{"compound": "Pr₃Ta₂N₆", "space_group": "I4/mmm", "method": "r2SCAN", "formation energy [eV per atom]": -1.56}
{"compound": "Co₆Sn₂B", "space_group": "Fm3̄m", "method": "r2SCAN", "swelling on filling with H [%]": 1.7, "mean binding energy of H in the voids [eV]": 0.39, "energy above rivals once filled with H [meV per atom]": 98, "volume that each H atom adds [Å³]": 1.79}
{"compound": "LaMn4Si2", "space_group": "Cmmm", "method": "r2SCAN", "density [g/cm³]": 5.54, "energy above competing phases [meV/atom]": 41, "cohesive energy [eV/atom]": 4.15, "states at Fermi level [per eV per atom]": 0.53}
{"compound": "(210) zirconium monogermanide surface", "space_group": "Pnma", "method": "r2SCAN", "surface energy [J/m²]": 1.21}
{"compound": "(123) Mg₂BiN surface", "space_group": "Imma", "method": "r2SCAN+rVV10", "surface energy [J/m²]": 0.86}
{"compound": "Sc₂IrO₆", "space_group": "P321", "method": "HSE06", "magnetic moment [μB per atom]": 0.00}
{"compound": "Sr₁₀MnRu₄O₂₀", "space_group": "I4/m", "method": "r2SCAN", "calculated band gap [eV]": 0.00}
{"compound": "Fe4CoAl", "space_group": "P3m1", "system": "(10-12) surface", "method": "r2SCAN", "surface energy [J/m²]": 2.46}